ordered Hf₀.₅Zr₀.₅O₂ (Cmmm, #65), Li dopant on a Zr site (Li_Zr); HSE06 hybrid DFT; r_min(Li–O), charge state q = +3: 1.80 Å; displacement of Li from the lattice site in charge state +3: 1.52 Å; r_min(Li–O), charge state q = +2: 1.81 Å; displacement of Li from the lattice site in charge state +2: 1.32 Å; r_min(Li–O), charge state q = +1: 1.85 Å; displacement of Li from the lattice site in charge state +1: 0.99 Å
surface reaction CHCCHCHCC* + O* ⟶ CCCHCHCC* + OH* on the Rh(100) slab; harmonic transition-state theory on r²SCAN+rVV10//rev-vdW-DF2 (remark: the same calculation in rev-vdW-DF2 missed its lab check on barriers); log10(kf/s⁻¹) at 200 °C, per site at unit coverages: -1.6; log10(kf/s⁻¹) at 300 °C, per site at unit coverages: 0.9; log10(kf/s⁻¹) at 400 °C, per site at unit coverages: 2.7; log10 of the backward rate constant in site⁻¹ s⁻¹ at 300 °C and unit coverages: 1.3
SeZn, Zn vacancy (V_Zn), in its lowest form at each charge; DD-r²SCAN (remark: not checked against measurements); Ω_rel for q = -2 with EF at the valence-band maximum: -11.9 Å^3; relaxation volume for q = -2, EF at the CBM: -34.3 Å^3; rate of change of the formation energy with equibiaxial tensile strain in (001), charge -2, Fermi level at the top of the valence band: 41 meV/%; strain sensitivity of the charged-state formation energy at the VBM, q = -2, uniaxial tensile stress along [110], signed per unit tensile strain: 21 meV/%
TiSi2 (P6222), C40 structure, in tension along [10-10], other stresses relaxed; DFT (PBEsol) (remark: not checked against measurements); nominal tensile strain at the stress maximum: 15 %
MgSiO₃ with an amorphous structure, reaction Mg-O + H2 → Mg-H + H-O of one molecule with one Mg-O bond, at one 2.01 Å bond picked for a low transition state, with the attacked Mg bonded to 4 O, and the leaving O to 1 Si and 3 Mg at angles of 88°, 91° and 122° to the bond; r²SCAN on r²SCAN+rVV10 geometries (remark: not checked against measurements; a learned potential made the glass; the search is unsure in glasses with a metal; includes a lasting rearrangement of the glass); energy of the pre-reaction complex relative to the gas-phase molecule and the bare glass: 0.48 eV
OOH adsorbed on Ir(111) with a precoverage of 2.9 CH₂CHCH₂ nm⁻², 1.03 nm² cell; rev-vdW-DF2 (remark: an adsorbed state may be short-lived); net Bader charge of the adsorbate: -0.47 e; change in work function due to adsorption: 0.48 eV; top harmonic vibrational frequency of the adsorbed species: 3074 cm-1
V_O+H complex in a-InHfO with In:Hf = 5:1, mean over sites, Fermi level at the conduction band minimum, against ½O2 and ½H2; HSE06 hybrid DFT (remark: a learned potential made the glass; not checked against measurements); defect formation energy E^f[X^q] for q = +1: 3.00 eV
low-cristobalite SiO₂(101) (single-silanol coverage: 4.9 nm⁻²), band of the bend of CH bonded to two C and Hf (mixed with the C-C stretch of CH bonded to two C and Hf; the highest in wavenumber of 5 such; 2 modes per cell) at the reacting site before the step O-Hf(C5H5)(OH)2* + H2O → O-Hf(OH)3* + CpH (earlier: HfCp(NMe2)3 binds at O-H and loses NMe2 as HNMe2, then H2O replaces the grafted group's NMe2 with OH, releasing HNMe2 (twice)), 1.6 nm² cell; r²SCAN+rVV10; band composition (share of the assigned motion): 61 %
CHCCHCHC* dissociation into CHCCH* + CHC* on the nitrogen-terminated (10-11) surface of ε-TaN; harmonic transition-state theory on r²SCAN+rVV10//rev-vdW-DF2 (remark: the same calculation in rev-vdW-DF2 missed its lab check on barriers; the barrier may be far too high, as the path may not begin at the reactant's lowest pose); log10(kf/s⁻¹) at 200 °C: 3.4; log10(kf/s⁻¹) at 300 °C: 5.3; log10(kf/s⁻¹) at 400 °C: 6.6; log10 of the backward rate constant in site⁻¹ s⁻¹ at 300 °C and unit coverages: 1.9
reaction Al(EtCp)Cl2* → AlCl2* + (EtCp)* on Al/Ru-terminated RuAl(110); rev-vdW-DF2 (remark: this method puts whole depositions too far uphill; an adsorbate's ring lies on the surface, and has nearly left its metal); surface reaction energy ΔE, each adsorbate in its own cell: 0.04 eV
amorphous oxide with a metal composition of In:Ga:Zn = 3:1:1, In atom (bonded to 6 O; to 5 O without the defect; 2.85 Å from the defect) at interstitial H (charge +1; as a hydroxyl; nearest metals Zn at 2.3 Å, Zn at 2.5 Å, In at 2.6 Å, In at 2.8 Å and In at 2.8 Å); r2SCAN meta-GGA (remark: such values missed their lab check, which had only other elements; a learned potential made the glass; includes a lasting rearrangement of the glass); ¹¹⁵In C_Q: 235 MHz; electric-field-gradient (EFG) asymmetry η: 0.46
Sb2/Co(0001), lowest form found, unreacted with the surface; RPBE (remark: the same calculation in r2SCAN+rVV10 missed its lab check); energy gain per atom on clustering of isolated adatoms (positive if clustering is favourable): 0.10 eV; detachment energy of one atom to an isolated adatom: 0.21 eV; E_bind per atom, free-atom reference (positive = stable): 3.37 eV
AlN, Si–Y defect pair (Si_Al–Y_Al), charge -1, C1 symmetry; HSE06 at r²SCAN's lattice; average distance between the defect Si atom and 3 neighboring N atoms: 1.822 Å
hydroxylated monoclinic HfO2(-111), with 2.3 terminal OH and 2.3 bridging OH per nm², band of the bend of OH bonded to two Hf (the highest in wavenumber of 5 such; one mode per cell) at the reacting site after the step O-H* + TiCl4 → O-TiCl3* + HCl, 1.3 nm² cell; DFT (PBEsol) (remark: such values missed their lab check in r2SCAN+rVV10; the product may have lower forms); harmonic normal-mode frequency: 1139 cm-1
aqueous conversion of [Co(C10H13N2O8)(H2O)]⁻ (distorted octahedral, quartet, ligand bound by 2 amine N and 3 carboxyl O, protonated at carboxyl O) to [Co(C10H13N2O8)]⁻ (octahedral, quartet, ligand bound by 2 amine N and 4 carboxyl O, protonated at carboxyl O), balanced by liquid water; ligand, in any protonation state: ethylenediaminetetraacetate; LC-ωPBE-D3(BJ)/SMD//B3LYP-D4 with no outer waters (remark: not checked against measurements); standard Gibbs free energy change at 25 °C: -13.5 kJ mol⁻¹
pristine palladium (111) substrate, F atom (in F2N; bonded to N; one of 2 alike) of reacted NF3 (split into F2N (on Pd) and F (on Pd)), coverage 0.95 per nm²; r²SCAN on r²SCAN+rVV10 geometries (remark: other products may be lower); ground-state q_Bader(F): -0.35 e; atoms-in-molecules (AIM) charge on F with the core vacancy present and its charge counted: 0.12 e; change in adsorbate Bader electron population from the ground state to the core-hole state (overestimates electron transfer): 0.64
substitutional P at the Se site in a freestanding 2H-WSe₂ monolayer under a tensile biaxial strain of 4%; rev-vdW-DF2 (remark: not checked against measurements); formation energy when neutral (from black P and solid Se): 1.27 eV
diamond cubic Si (Fd-3m), C on Si's site next to In on Si's site, charge 0, spin 1/2, about Cs symmetry, nucleus: Si with 4 Si at 2.36 Å, 3.78 Å from the atom with the most spin, mean of 2 alike, the lower in isotropic coupling's size of 2 such; PBEsol on HSE06 geometries (remark: the cell is far too small for this state; the isotropic part lacks core polarization); ²⁹Si Fermi contact term: -1.76 MHz; ²⁹Si anisotropic HFCC A_aniso (A∥ = A_iso + 2A_aniso): -1.70 MHz
ZnEt2 adsorbed on fluorinated hexagonal La2O3(0001), with 15.0 F per nm², coverage 0.83 per nm², intact; r²SCAN+rVV10 (remark: one of several forms of this termination; the surface is metastable, as it has a lower form); net Bader charge of the adsorbate: 0.06 e; vacuum energy level shift on adsorption: -0.27 eV
amorphous oxide with a metal composition of In:Ga:Zn = 5:1:6, O atom (bonded to 1 In, 1 Ga and 1 Zn at 1.84 to 2.15 Å), defect-free, quenched sample 5; HSE06 on r²SCAN geometries (remark: such values missed their lab check; a learned potential made the glass); C_Q(¹⁷O): 3.55 MHz
an extra Mo atom in borophosphosilicate glass with three B and two P to 14 Si, charge 0, mean over cells' lowest sites; DD-PBE0 on r²SCAN geometries (remark: not checked against measurements; the glass is a bond-switching model; an electronic state is unsure); solution energy relative to a free Mo atom: -0.79 eV
YF₃(010) facet, ligand transfer F* + BCl3 → Cl* + BFCl2, which hands Cl to a top Y atom (originally bonded to 8 F), 1.66 nm² cell; ωB97M-V//r²SCAN+rVV10 (remark: r2SCAN+rVV10 missed its lab check on barriers; a lower path may exist; a more strongly bound state lies off this path; the saddle may be that of another motion); highest overall barrier between any state and a later state, with the desorption step counted: 0.48 eV
reactant-side complex (gas-phase protolysis, BCl₃ + CH₃C(O)OH → BCl₂OC(CH₃)(O) + HCl), singlet; r²SCAN-D4//ωB97X-D3(BJ) (remark: not checked against measurements); H_rel (298 K, separated reactants as zero): -58.6 kJ mol⁻¹
RuF₅ adsorbed on Ru(0001) with a precoverage of 5.9 CH₃ nm⁻², 1.02 nm² cell; r²SCAN+rVV10//rev-vdW-DF2 (remark: the same calculation in rev-vdW-DF2 missed its lab check on clean surfaces); E_ads (negative if bound): -4.69 eV; E_ads − E_ads(clean surface), positive if weaker: 0.22 eV
a single P adatom on monolayer MoSe2; HSE06+D3(BJ)//r²SCAN+rVV10 (remark: not checked against measurements); adsorption energy referenced to the isolated gas-phase atom (negative if bound): -0.669 eV
amorphous Ga-Zn-O with Ga:Zn = 5:1, Ga atom (with a share of the trapped electrons; neighbours O at 1.86, 1.87 and 1.91 Å; nearest metal Ga at 2.40 Å; 2.39 Å from the defect) at interstitial H (charge -1; as a hydroxyl; nearest metals Ga at 2.3 Å, Ga at 2.4 Å, Ga at 2.4 Å, Zn at 2.7 Å and Ga at 3.1 Å); HSE06 on r²SCAN geometries (remark: such values missed their lab check; a learned potential made the glass; metals trap two of the electrons; includes a lasting rearrangement of the glass); nuclear quadrupole coupling constant C_Q of ⁷¹Ga: -25.0 MHz; electric-field-gradient (EFG) asymmetry η: 0.45
amorphous Ga-Zn-O with Ga:Zn = 1:1, O atom (bonded to 2 Ga and 1 Zn at 1.85 to 2.00 Å), defect-free, quenched sample 8; HSE06 on r²SCAN geometries (remark: such values missed their lab check; a learned potential made the glass); C_Q(¹⁷O): 5.51 MHz
the gas-phase reaction Ir(iPr-amd)3 → Ir(iPr-amd)2 + iPr-amd, iPr-amd: N,N'-diisopropylacetamidinato; a collision-limit estimate on PBE0-D3(BJ) (remark: not checked against measurements); log10(k∞,max/s⁻¹) at 200 °C: -8.4; log10(k∞,max/s⁻¹) at 300 °C: -2.7; log10(k∞,max/s⁻¹) at 400 °C: 1.2
the aqueous cleavage of the Si-N bond of SiF3-N(SiH3)2 (a cluster model of silicon nitride) by HF, 6 further explicit waters, etchant at 1 mol/L, associative path; B3LYP-D4/C-PCM (remark: this method missed its lab check; ωB97M-V's Si-N barriers are far below those from measured etch rates); ΔG(lower → upper point) at T = 25 °C using the barrier-determining pair from ωB97M-V: 36.6 kJ mol⁻¹
amorphous Ga2O3, one Ne atom, at one cell's bottleneck, in a ring of 5 Ga and 5 O atoms, centred 1.47 Å from the nearest atom of the undisturbed glass, closest contact Ne to O 2.34 Å; PBE0-D3(BJ) on r²SCAN+rVV10 geometries (remark: not checked against measurements; a learned potential made the glass; bonds of the glass change); gas permeation barrier, taken as the maximum insertion energy along the easiest path through the glass with respect to the free gas: 2.15 eV; bottleneck energy of the easiest diffusion path through the glass, relative to the most stable site: 1.60 eV
Mg at the Cu(111)/W(110) coincidence interface, one solute atom per 1.11 nm², matched at 10:8 surface cells, rotated by 5.3°, W strained by -0.3% and -2.3%; DFT (PBEsol) (remark: the same calculation in r2SCAN missed its lab check; an idealized interface, with no sites tried inside the W; the conductor would break within itself first); Rice-Wang change in cleavage work per impurity atom (negative when embrittling), impurity left on the W side of the cleaved interface: -0.47 eV
the gas-phase ligand exchange RuH2F3 + AlH3 → RuH3F2 + AlH2F; PW6B95-D3(BJ)//ωB97X-D3(BJ) (remark: not checked against measurements; a species has a lower, rearranged form; a species is a high-lying doublet, not what would really form); ΔH_rxn at 298 K: -314.5 kJ mol⁻¹